## Ni5PtSnTe2 (I4mm)
r2SCAN results
volume: 16.1 Å³ per atom

## CaCl<sub>6</sub>Mg<sub>2</sub> (P-31m)
r2SCAN results
volume: 23.6 Å³ per atom

## ClINbS<sub>2</sub> (P-1)
optB86b-vdW results
volume: 25.0 Å³ per atom

## CoSb<sub>2</sub>Zr<sub>6</sub> (P-62m)
r2SCAN results
volume: 21.2 Å³ per atom